Q: What does r2SCAN meta-GGA give for electron self-trapping in NaCuTiS₃ [#62] (remark: no self-trapped carrier was found)?
A: The trapping energy is 0.00 eV.